DFT results

Crystal & Symmetry & System & Method & Remark & Result \\
\hline
Hf$_3$TiS$_8$ & R$\bar{3}$m, rhombohedral & - & r2SCAN+D3(BJ) & - & cell volume per atom 22.1 Å³ per atom \\
y-yttrium disilicate & - & La substitutional on Y (LaY), 1 in 8 & PBEsol & doubtful: the cell isn't fully relaxed & ΔE$_{sub}$ 0.39 eV \\
CoCr$_2$Te$_4$(110) surface & C2/m, monoclinic & 11.2 Å film & r2SCAN+rVV10 & - & mean density of states in a window of roughly ±0.2 eV centred on E$_F$ 0.430 states/eV per atom; spin polarization P close to the Fermi level 37.08 %; largest local magnetic moment (spin contribution) 3.519 μB \\
Mg$_6$InBi$_5$ & P$\bar{1}$, triclinic & - & BEEF-vdW & doubtful: it includes the strain energy of another functional's geometry & formation energy -0.05 eV per atom \\
CuGePSe & R3m, rhombohedral & Bi substitutional on Se (BiSe), 1 in 13 & HISS & - & mean density of states in a window of roughly ±0.4 eV centred on E$_F$ 0.151 states/eV per atom \\
RhPt2Ni2Al5 & P4/mmm & (110) surface, 4.2 Å film & PBEsol & - & electron work function 4.91 eV \\
HgZn$_4$S$_3$Te$_2$(11$\bar{2}$0) surface & R3m, rhombohedral & 8.1 Å film & PBEsol+D3(BJ) & - & calculated VBM–CBM gap 1.75 eV \\
PbCdBr$_2$I$_2$ & C2/m, monoclinic & ultrathin sheet, 4 layers & rVV10 & - & E$_{vac}$ − E$_{CBM}$ 4.31 eV \\
SrAs2S4 & P1 & neutral S vacancy (site 3 of 4), 35-atom cell, from the pure elements & vdW-DF-C09 & doubtful: it includes the strain energy of another functional's geometry & formation energy E$_f$ 0.94 eV \\
GdPdSb & - & (10-10) film, about 8 Å thick, with Ni for the outermost Pd & PBEsol & - & net magnetization 2.34 μB/atom \\
CsLiMgS$_2$ & I$\bar{4}$m2, tetragonal & neutral interstitial Cs (Cs$_{\mathrm{i}}$), 25-atom cell, from the pure elements & PBEsol & - & formation energy E$_f$ 3.21 eV \\
SrAu5Ga & I-4m2 & (100) surface, 3.6 Å film & LDA & doubtful: it includes the strain energy of another functional's geometry & specific surface energy 1.35 J m⁻² \\
Y$_3$PtIn$_3$Sn$_2$ & - & (10$\bar{1}$0)-cut slab, about 13 Å thick (on the ordered crystal's own axes) & HSE12s+SOC & - & mean density of states in a window of roughly ±0.2 eV centred on E$_F$ 0.275 states/eV per atom \\
Cd$_4$FeOSe$_4$ & I$\bar{4}$, tetragonal & - & r2SCAN & - & largest local magnetic moment (spin contribution) 3.438 μB \\
BaSc$_2$O$_4$ & Cmcm, orthorhombic & N substitutional on O (NO) (next to 3 Sc), 1 in 24 & HSE06 & - & calculated maximum gap around the Fermi energy 2.397 eV; calculated gap between the highest occupied and lowest unoccupied levels 2.397 eV; total magnetization of the cell 1 μB; largest local magnetic moment (spin contribution) 0.548 μB \\
Nb2Ni & I4/mcm & (100) surface, 6.2 Å film & PBEsol & - & mean density of states in a window of roughly ±0.2 eV centred on E$_F$ 1.473 states/eV per atom \\
MgSc6In & P4/mmm & Ta substituting for Sc (next to 2 In, 2 Mg and 8 Sc), 1 in 24 & HSE06 & - & ΔE$_{sub}$ 0.60 eV \\
Al$_5$GaP$_4$As$_2$ & Cm, monoclinic & - & HSE06 & - & formation energy -0.66 eV per atom \\
YAlCO & P63mc & As substituting for C, 1 in 8 & PBEsol & - & calculated maximum gap around the Fermi energy 0.983 eV; calculated gap between the highest occupied and lowest unoccupied levels 0.000 eV \\
Al4N2PAs & R3m & Ge substituting for Al (site 4 of 4), 1 in 16 & MS1 & - & mean density of states in a window of roughly ±0.4 eV centred on E$_F$ 0.129 states/eV per atom \\
VPt$_{12}$Pd$_3$ & P4/mmm, tetragonal & - & PBEsol & - & mean density of states in a window of roughly ±0.4 eV centred on E$_F$ 1.341 states/eV per atom; polycrystalline shear modulus in the Voigt-Reuss-Hill approximation 86.01 GPa; aggregate Young's modulus Y (VRH) 233.4 GPa; c$_{11}$ 351.8 GPa; c$_{12}$ 238.8 GPa; c$_{13}$ 226.7 GPa \\
AuAsTe(100) surface & C2/m, monoclinic & 11.9 Å film & HSE06 & - & electron work function 4.78 eV \\
Ni$_3$Cu$_7$(010) surface & C2/m, monoclinic & 7.1 Å film & r2SCAN+rVV10 & doubtful: it includes the strain energy of another functional's geometry & specific surface energy 2.33 J m⁻² \\
PtPdAg14 & Amm2 & - & r2SCAN+D3(BJ)-ATM & - & mean density of states in a window of roughly ±0.4 eV centred on E$_F$ 0.294 states/eV per atom \\